DFT-HSE06 predicts that Ca on the Zr site (Ca_Zr) (12-fold site) in tetragonal Te4 Zr5 (I4/m, no. 87) (on 1 of 15 sublattice sites) has a substitution energy of 1.47 eV.
DFT-HSE06 gives Pb on the Al site (Pb_Al) in monoclinic Al2 Ti5 Zn1 (C2/m, no. 12) (on 1 of 8 sublattice sites) a substitution energy of 1.21 eV.
DFT-PBEsol predicts that Al substituting for Cd (site 2 of 3) in Cd3Zn2S3Te2 (Cm) (1 in 9) (remark: doubtful) has a substitution energy of 0.36 eV.
DFT-r2SCAN predicts that Zn on the Mg site (Zn_Mg) in cubic As6 Mg4 Rh7 (Im-3m, no. 229) (on 1 of 8 sublattice sites) has a substitution energy of 1.27 eV.
DFT-r2SCAN gives Al on the Si site (Al_Si) (next to 5 Hf, 3 Pd and 1 Si) in monoclinic Hf2 Pd1 Si2 (C2/m, no. 12) (on 1 of 12 sublattice sites) a substitution energy of 0.58 eV.
DFT-r2SCAN gives Ag on the Pd site (Ag_Pd) in tetragonal In6 Pd4 Sr1 (I-42m, no. 121) (on 1 of 12 sublattice sites) a substitution energy of 1.03 eV.
DFT-HSE06 predicts that Cd on the Pd site (Cd_Pd) in tetragonal Ag3 La4 Pd1 (P4/mmm, no. 123) (on 1 of 4 sublattice sites) has a substitution energy of 1.00 eV.
DFT-PBEsol gives Pt on the Cu site (Pt_Cu) in trigonal Ag5 Cu1 (P-3m1, no. 164) (on 1 of 4 sublattice sites) a substitution energy of -0.41 eV.
MS-B86bl predicts that Au on the Ru site (Au_Ru) in rhombohedral Al1 Fe1 Ru2 (R-3m, no. 166) (on 1 of 16 sublattice sites) (remark: doubtful: it includes the strain energy of another functional's geometry) has a substitution energy of 0.43 eV.
rev-vdW-DF2 predicts that Mg on the In site (Mg_In) in cubic Ba1 Bi4 In1 (F-43m, no. 216) (on 1 of 4 sublattice sites) (remark: doubtful: it includes the strain energy of another functional's geometry) has a substitution energy of 0.35 eV.
r²SCAN+rVV10 gives Bi on the Te site (Bi_Te) (site 1 of 3) in orthorhombic Hg1 Te4 Zn3 (Pmn21, no. 31) (on 1 of 16 sublattice sites) a substitution energy of 1.88 eV.
DFT-PBEsol predicts that Cd on the Mn site (Cd_Mn) in cubic Cr1 Fe1 Ga1 Mn1 (F-43m, no. 216) (on 1 of 8 sublattice sites) has a substitution energy of 2.36 eV.